Simulation summary

Si0.5Ge0.5(100), with OH on each dimer's Si and H on its Ge, on alternate sides of the row, C atom (in C2H6Al; bonded to 3 H and Al; one of 2 alike) of the adsorbed product of the step O-H* + AlMe3 → O-AlMe2* + CH4, coverage 0.82 per nm²; PBEsol ΔSCF on r²SCAN+rVV10 geometries (remark: not checked against measurements; one random arrangement of the alloy; the product may have lower forms); C 1s XPS chemical shift vs. gas-phase Al(CH3)3 (its C bonded to 3 H and Al): -0.89 eV
MeCp-precovered Rh(211) (1.7 ligands/nm²) with adsorbed CH2OH, slab cell with a surface area of 1.78 nm²; r²SCAN+rVV10//rev-vdW-DF2 (remark: the same calculation in rev-vdW-DF2 missed its lab check on clean surfaces; the layer has a lower arrangement that the search missed; the slab's lower magnetic state isn't used); formation energy w.r.t. CH4(g) + H2O(g) + H2(g): 0.60 eV
W in place of Si at the Σ9 (CSL) (221)[1-10] symmetric tilt GB of fluorite CoSi2, area per solute atom of 1.27 nm²; DFT-r2SCAN (remark: not checked against measurements); Rice-Wang ΔW_sep per solute, no solute migration to a better surface site after cleavage (< 0 embrittling): 1.69 eV; change in ideal work of separation per area, solute remaining where cleavage leaves it: 0.21 J/m²; segregation energy at the free surface without solute redistribution after cleavage, zero at a substitutional site in bulk CoSi2 (negative = segregates): 0.83 eV
amorphous In-Zn mixed oxide with a molar In-to-Zn ratio of 2:1, O atom (bonded to 2 In and 2 Zn; 3.44 Å from the defect) at an O vacancy (charge +2; the missing O was bonded to 3 In; nearest metals In at 2.0 Å, In at 2.5 Å, In at 3.4 Å, In at 3.5 Å and In at 3.7 Å); DFT-r2SCAN (remark: such values missed their lab check; a learned potential made the glass); nuclear quadrupole coupling constant C_Q of ¹⁷O: 3.91 MHz; quadrupole asymmetry parameter η: 0.75
phosphorus substituting for silicon with added hydrogen close to the interface between Si3N4 and Si(001), 9.3 Å from interface 1 on the Si side; DFT-r2SCAN (remark: one site in one model; one charge is only metastable; the passivant doesn't stay bonded at the defect; the same calculation in HSE06 missed its lab check); ε(+2/+1) − E_VBM, Si: -0.01 eV
WN (Pm-3m, No. 221), iridium substitutional on nitrogen (Ir_N); RPBE on r²SCAN geometries (remark: not checked against measurements); heat of solution of iridium (references: bulk Ir, N2): 3.66 eV
alpha-quartz SiO2 (P3221, No. 154), carbon–fluorine defect pair (C_O–F_O), net spin moment: 1 μB for charge 0, 0 μB for charge -1; DFT-HSE06 (remark: such barriers missed their lab check, and real ones can be far lower); Eb,n (classical, CC diagram, q = 0 before capture): 0.99 eV; nonradiative electron capture barrier in the Marcus approximation, charge state 0 before capture: 1.01 eV; nonradiative hole capture barrier in the Marcus approximation, charge state -1 before capture: 2.25 eV
β-Si3N4 (P63/m, No. 176), carbon–hafnium defect pair (C_Si–Hf_Si), charge +1, spin 1/2, about C1 symmetry, nucleus: Si with 4 N at 1.70 to 1.77 Å, 3.28 Å from the atom with the most spin; PBEsol on HSE06 geometries; net spin within the atom's Voronoi cell: 0.003 electrons
TaN (P-62m, No. 189), sulfur interstitial defect (S_i), alternative low-energy site, S kicks out a host N atom and occupies its site, coordinated by 5 Ta and 3 N, 0.20 Å from the nearest ideal N position, with host N displaced off-lattice; DFT-r2SCAN; S vibrational energy ħω (lowest of three modes, frozen host lattice): 52 meV; energy quantum of the second-highest of the three localised sulfur vibrations with the host held fixed: 57 meV; highest vibrational mode energy ħω of S (host atoms fixed): 68 meV
bare m-HfO2(001) surface, N atom (in C10H30N5Ta; bonded to 2 C and Ta, and to Hf of the surface; N-C 1.48 Å, N-Ta 2.70 Å, N-surface Hf 2.25 Å) of reacted Ta(NMe2)5 (split into C8H24N4Ta (on Hf and O) and C2H6N (on Hf)), θ = 0.95 nm⁻²; r²SCAN on r²SCAN+rVV10 geometries (remark: the surface is metastable, as it has a lower form; includes a rearrangement of the slab; other products may be lower); Q_Bader of N (ground state): -1.25 e; QTAIM charge of N in the presence of the core hole, including the hole's charge: -1.18 e; increase in the adsorbate's Bader electron population with the core hole (an overestimate of the charge transfer): 0.23
YAG (Y3Al5O12) (Ia-3d, No. 230), calcium substitutional on aluminum (Ca_Al), lattice site of multiplicity 16 and Wyckoff letter a, bonded to 6 O, bond lengths averaging 1.92 Å; DFT-r2SCAN; r_min(Ca–O), charge state q = +1: 2.19 angstrom; displacement of Ca from the lattice site in charge state +1: 0.08 angstrom; r_min(Ca–O), charge state q = 0: 2.21 angstrom; displacement of Ca from the lattice site in charge state 0: 0.06 angstrom; r_min(Ca–O), charge state q = -1: 2.22 angstrom; displacement of Ca from the lattice site in charge state -1: 0.00 angstrom
H interstitial near the interface of fully strained In0.5Ga0.5P on GaAs(001), 0.4 Å from interface 1 on the GaAs side, binds 1 P when charged +1 and 1 Ga when charged -1; DFT-r2SCAN (remark: one site in one model; a metastable level in HSE06; its depth differs with its charge; the same calculation in HSE06 missed its lab check); energy of the 0/-1 transition level relative to the valence-band edge of GaAs: 0.30 eV
reaction Ti(CH3)2Cp2* → Ti(CH3)Cp2* + CH3* on Si/Ti-terminated Ti5Si3(0001); harmonic transition-state theory on rev-vdW-DF2 (remark: this method missed its lab check on barriers; the program warned about an electronic state); log10 of the forward rate coefficient in s⁻¹ at 200 °C: 4.1; log10 of the forward rate coefficient in s⁻¹ at 300 °C: 5.5; log10 of the forward rate coefficient in s⁻¹ at 400 °C: 6.5; log10 of the reaction probability per incident gas molecule at 300 °C: 0.0
amorphous phase of InGaZnO4, reaction Zn-O + H2S → Zn-SH + H-O of one molecule with one Zn-O bond, at one 2 Å bond picked for a low transition state, with the attacked Zn bonded to 4 O, and the leaving O to 1 Ga, 2 Zn and 1 In at angles of 111°, 120° and 122° to the bond; r²SCAN+rVV10 (remark: a learned potential made the glass; other bonds change too; the molecule falls apart with next to no barrier); zero-point contribution to the energy of reaction (referenced to the isolated molecule and pristine glass): 0.16 eV
intermediate in the aqueous cleavage of the Si-H bond of Si(SiH3)2(OH)-H (a cluster model of silicon) by F⁻ with NH4⁺, 3 further explicit waters, etchant at 1 mol/L, its parts already together, associative path; at this point: adduct; ωB97M-V/SMD//B3LYP-D4; Si-H WBO (bond to leaving group): 0.92; IAO charge on the central Si atom: 0.69 e; leaving H atom charge (IAO): -0.15 e; Wiberg bond index (WBI) for the new Si-F bond: 0.17
rhombohedral MoS2, rhodium substitutional on molybdenum (Rh_Mo); DFT-HSE06; emission FWHM at 300 K for electron capture in charge state 0: 0.20 eV
cleavage of the Si-N bond in Si(NHSiH3)(OH)2-NHSiH3 (Si3N4 cluster model) by aqueous HF in the presence of HCl, explicit solvation by 3 extra waters, 1 molar etchant in preassociated form, associative channel; LC-ωPBE-D3(BJ)/SMD//B3LYP-D4 (remark: this method missed its lab check); Gibbs free energy of association of the separated reactants into the reactant complex at 25 °C: 1.1 kJ mol⁻¹; ΔG‡(TS1) relative to separated reactants (Si–F formation + 3 H transfers, 25 °C): 24.8 kJ mol⁻¹; Gibbs energy of the addition intermediate at 25 °C measured from the isolated reactants: -18.5 kJ mol⁻¹; Gibbs energy of the Si–N cleavage transition state (TS2) at 25 °C measured from the reactants at infinite separation: -2.2 kJ mol⁻¹; ΔGPC relative to isolated reactants (T = 25 °C): -64.5 kJ mol⁻¹
WCl6* + H* ⟶ WCl5* + HCl* over the Si-terminated tetragonal-phase WSi2(112) slab precovered with 7.2 H atoms per nm², slab cell with a surface area of 1.24 nm²; optB88-vdW//rev-vdW-DF2 (remark: the same calculation in rev-vdW-DF2 missed its lab check on clean surfaces' barriers; the layer rearranges into a higher form than its reference, and a lower one may exist; a ligand has nearly left the adsorbed molecule); E_act vs. separately adsorbed reactants: 2.08 eV
cubic Y2O3 (Ia-3, No. 206), germanium substitutional on yttrium (Ge_Y), charge 0, spin 1/2, on the Y site with 6 O at a mean 2.28 Å, about C3 symmetry, nucleus: Y with 6 O at 2.26 to 2.31 Å, 5.17 Å from the atom with the most spin, mean of 3 alike; DD-PBE0 on HSE06 geometries (remark: this charge is never the stable one); net spin within the atom's Voronoi cell: 0.000 electrons
HfZrO4 (P21, No. 4), zinc substitutional on zirconium (Zn_Zr), ordered phase of the alloy, optimal growth conditions for incorporation, chemical potentials of -2.18 eV (Zn) and -9.04 eV (Zr) relative to their elemental references; r²SCAN with HSE06 band edges (remark: not checked against measurements); formation energy in the 0 charge state with the Fermi level at the valence band maximum: 3.46 eV; formation energy in the -2 charge state with the Fermi level at the valence band maximum: 5.97 eV; E_form (EF at midgap): 0.26 eV
sellaite (MgF2), erbium substitutional on magnesium (Er_Mg); DFT-HSE06 (remark: a lower state may be missing; this method missed its lab check on levels); emission FWHM at 300 K for hole capture in charge state 0: 0.75 eV
cubic diamond (C), sulfur–silicon defect pair (S_C–Si_C), charge -1, spin 1/2, about Cs symmetry, nucleus: C with 4 C at 1.53 to 1.55 Å, 2.36 Å from the atom with the most spin, mean of 2 alike; PBEsol on HSE06 geometries; isotropic ¹³C hyperfine coupling constant: 24.2 MHz; ¹³C anisotropic hyperfine parameter b (A∥ = a + 2b): 0.92 MHz; net spin within the atom's Voronoi cell: 0.017 electrons
amorphous In-Zn mixed oxide with a molar In-to-Zn ratio of 1:2, In atom (neighbours O at 2.13, 2.13, 2.14, 2.28 and 2.31 Å; nearest metal Zn at 2.97 Å; 2.2 Å from the defect) at an O vacancy with one H 2.0 Å away (charge 0; as H on metal; the missing O was bonded to 2 In and 2 Zn; the metals nearest to the vacant site are Zn at 1.9 Å, In at 2.0 Å, In at 2.2 Å, Zn at 3.0 Å and Zn at 3.3 Å); LAK on r²SCAN geometries (remark: a learned potential made the glass; it may ionize in a larger cell; this form is never the stable one in HSE06); s-orbital spin population in the atom's PAW sphere: 0.019 electrons; p-orbital spin population in the atom's PAW sphere: 0.022 electrons; l = 2 spin population in the atom's PAW augmentation sphere: 0.007 electrons
monoclinic ZrO2, hafnium–titanium defect pair (Hf_Zr–Ti_Zr), charge -1, spin 1/2, about C1 symmetry, nucleus: Hf with 7 O at 2.07 to 2.26 Å, part of the defect, 3.43 Å from the atom with the most spin; r²SCAN on HSE06 geometries; net spin within the atom's Voronoi cell: 0.000 electrons